Relaxed structures from a DFT study of the gas-phase protolysis Cu(hfac)(cod) + CH3OH → Cu(CH3O)(cod) + Hhfac; Hhfac: hexafluoroacetylacetone (enol), cod: 1,5-cyclooctadiene, hfac: hexafluoroacetylacetonate

They can include metastable forms and fragments. Learned potentials proposed many of the starting structures.

A free molecule (9 C, 1 Cu, 15 H and 1 O atoms, singlet), relaxed in ωB97X-D3(BJ):
26
pbc="F F F"
Cu 0.548 1.394 0.001
C 3.249 1.03 0.75
H 3.292 0.135 0.089
H 4.236 1.529 0.662
H 3.186 0.646 1.794
O 2.221 1.913 0.438
C -1.5 1.188 0.159
H -1.739 2.178 0.567
C -1.119 1.158 -1.166
H -1.101 2.124 -1.688
C -0.971 -0.036 -2.084
H -1.879 -0.102 -2.71
H -0.147 0.187 -2.783
C -0.712 -1.403 -1.424
H -0.509 -2.126 -2.23
H -1.618 -1.765 -0.922
C 0.461 -1.398 -0.473
H 1.44 -1.62 -0.915
C 0.44 -1.12 0.84
H 1.4 -1.168 1.365
C -0.733 -0.73 1.71
H -0.339 -0.086 2.514
H -1.127 -1.628 2.22
C -1.902 0.007 1.027
H -2.512 -0.692 0.44
H -2.565 0.383 1.821

The reactants' complex (14 C, 1 Cu, 6 F, 17 H and 3 O atoms, singlet), relaxed in ωB97X-D3(BJ):
41
pbc="F F F"
Cu 0.275 -0.376 -0.656
C 0.438 -2.244 0.272
H -0.593 -2.601 0.165
C 1.211 -2.204 -0.868
H 0.738 -2.557 -1.795
C 2.7 -1.958 -0.983
H 3.223 -2.931 -1.019
H 2.879 -1.486 -1.964
C 3.336 -1.084 0.116
H 4.358 -0.829 -0.207
H 3.449 -1.658 1.045
C 2.585 0.198 0.389
H 2.871 1.068 -0.215
C 1.617 0.373 1.309
H 1.208 1.386 1.413
C 1.018 -0.66 2.238
H -0.002 -0.33 2.487
H 1.575 -0.662 3.192
C 0.929 -2.106 1.705
H 1.894 -2.621 1.809
H 0.219 -2.644 2.349
O 0.562 0.82 -2.247
C -0.103 1.856 -2.448
C -1.186 2.373 -1.705
H -1.648 3.299 -2.038
C -1.707 1.737 -0.575
O -1.326 0.673 -0.023
C -2.917 2.381 0.14
F -3.345 3.511 -0.443
F -2.594 2.673 1.413
F -3.947 1.516 0.169
C 0.373 2.653 -3.69
F 1.634 3.08 -3.499
F -0.386 3.73 -3.952
F 0.362 1.869 -4.779
C -3.563 -1.113 2.362
H -3.752 -1.945 3.057
H -3.584 -0.17 2.937
H -4.384 -1.087 1.622
O -2.304 -1.339 1.753
H -2.113 -0.591 1.165
